Simulation summary

| Formula | Case | Method | Shift in the slab cell's dipole moment caused by adsorption (positive end towards vacuum counted as positive) [e Å] | ZPE correction to E_ads [eV] | Adsorption entropy from harmonic vibrational frequencies at 250 °C and 1 bar [J/(mol K)] |
|---|---|---|---|---|---|
| Cl- and NH-capped β-Si3N4(0001) (6.0 and 6.0 sites/nm², respectively) | (cyclopentadienyl)tris(dimethylamido)hafnium adsorbed, in-plane cell area 1.50 nm² | r2SCAN+rVV10 | 0.05 | 0.04 | -208 |